Calculated properties

DFT (PBE) predicts that La$_{2}$Au$_{2}$MgSn (space group No. 156) has an average volume per atom of 26.8 A^3/atom.

GFN1-xTB (tight binding) gives ordered MoS$_{1.25}$Se$_{0.75}$ (space group No. 156) (remark: doubtful: it relaxed to a cell whose proportions differ from the given one's by over 8%) an average volume per atom of 18.7 A^3/atom.

DFT (PBE) predicts that ordered AgTa$_{0.5}$Nb$_{0.5}$O$_{3}$ (space group No. 148) has an average volume per atom of 12.4 A^3/atom.

PBE+D3(BJ) gives ordered Hf$_{0.75}$Zr$_{0.25}$S$_{0.75}$Se$_{1.25}$ (space group No. 156) an average volume per atom of 23.2 A^3/atom.

MEAM (force field) predicts that CoCu (space group No. 187) (-0.8% (11-20) biaxial strain) has an average volume per atom of 11.5 A^3/atom.

SevenNet-l3i5 (machine-learned potential) gives ordered Sc$_{0.5}$Al$_{0.5}$N (space group No. 123) (+1.2% (100) biaxial strain) an average volume per atom of 10.4 A^3/atom.

r2SCAN meta-GGA predicts that PbHgTe$_{2}$ (space group No. 166) (2 GPa) has an average volume per atom of 30.2 A^3/atom.

PW91 gives Sr$_{2}$SnTiO$_{6}$ (space group No. 25) an average volume per atom of 13.3 A^3/atom.